Simulation summary

According to PET-OMat-S (machine-learned potential), VCo6Ge (P4/mmm) (-0.5% biaxial strain in the (001) plane) has an energy relative to the unstrained structure of 0.349 meV atom⁻¹ and an average in-plane normal stress (+ tensile, − compressive) of -0.997 GPa.
At the N12 level, FePtNi2Si5 (Imm2) shows a D(E) averaged from about 0.2 eV below to about 0.2 eV above E_F of 0.515 states/eV per atom and a spin polarisation of the electronic states near the Fermi level of -3.13 %.
According to MACE-MPA-0 (machine-learned potential), InSbSe2 (C2/c) has a minimum optical phonon frequency ω_min at the Γ point (imaginary modes negative) of -132.3 1/cm.
According to LDA (VWN)+SOC, PtIn2 (I4/mcm) (on the lattice of RhIn2) has a calculated bandgap energy of 0.0 eV.
According to BEEF-vdW, HfZrCu2Ga2 (P-6m2) (-1% uniaxial strain along [0001]) has a mean atomic volume of 17 Å^3/atom.
According to PET-OMAD-S (machine-learned potential), Ti2GaC MAX phase (P63/mmc) (-2.4% uniaxial strain along [0001]) has a mean atomic volume of 13 Å^3/atom.
According to WC, YNiAlGa (Cmc21) has a D(E) averaged from about 0.2 eV below to about 0.2 eV above E_F of 0.418 states/eV per atom.
According to N12-SX, Mg3Y4Sn (R-3m) has a calculated bandgap energy of 0.0 eV.
According to HSE06, CdCuO2 (I-42d) has a highest spin moment of any atom of 0.629 μ_B.
According to RPA@r²SCAN, MgAlAsSe (R3m) (remark: doubtful: it includes the strain energy of another functional's geometry) has a formation enthalpy of -1.0 eV per atom.
At the r²SCAN level, Sc3Cu2Ag3 (P-62m) (remark: doubtful) shows a c33 of 112.7 GPa.
At the WC level, Pt7Cu (Fm-3m) (at 2.5 GPa) shows a calculated bandgap energy of 0.0 eV.
According to r²SCAN, SrV10O15 (Cmce) (+2% uniaxial strain along [010]) (remark: doubtful) has a highest spin moment of any atom of 1.732 μ_B and a uniaxial normal stress (compression negative) of 3.448 GPa.
At the r²SCAN level, CrCo2Ge (P4/mmm) shows a D(E) averaged from about 0.2 eV below to about 0.2 eV above E_F of 0.407 states/eV per atom, a mean Fermi speed of 3.032 10⁵ m/s, a spin polarisation of the electronic states near the Fermi level of 82.13 % and a highest spin moment of any atom of 2.309 μ_B.
According to vdW-DF2, PdPtLiZn (I4/mmm) has a mean atomic volume of 15 Å^3/atom.
At the LDA level, Ag2AuAl (P4/mmm) shows a mean atomic volume of 16 Å^3/atom.
According to MACE-MPA-0 (machine-learned potential), CoB (I41/amd) has a c44 of 174.3 GPa, a Poisson's ratio (Hill) of 0.298, a polycrystalline longitudinal sound velocity of 7.649 km/s, a transverse elastic wave velocity in the polycrystal of 4.103 km/s and a Debye characteristic temperature from elastic data of 686.2 K. Experimentally, CoB (Pnma) has a Debye temperature of 696 K (calorimetric, low-temperature specific heat).
According to PET-OMat-S (machine-learned potential), FeBiTe (P21/c) has a formation enthalpy of 0.0 eV per atom.
At the SOGGA11 level, Sr2GaSiN (P21/m) shows a formation enthalpy of -0.5 eV per atom.
At the LDA level, Ag3CrH6 (C2/m) shows a net magnetic moment μ of 0.3 μB/atom.
At the PBEsol level, LaYRu2CSi2 (Cm) shows a D(E) averaged from about 0.2 eV below to about 0.2 eV above E_F of 0.445 states/eV per atom.
According to HSE06, Fe2Mn (C2/m) has a D(E) averaged from about 0.4 eV below to about 0.4 eV above E_F of 0.382 states/eV per atom and a highest spin moment of any atom of 3.415 μ_B.
According to r²SCAN, Co2Ti3O8 (C2/m) has a formation enthalpy of -2.6 eV per atom.
According to MS-PBEl, Pd4CuIn (F-43m) (on the lattice of Ni4CuIn) has a D(E) averaged from about 0.2 eV below to about 0.2 eV above E_F of 0.387 states/eV per atom.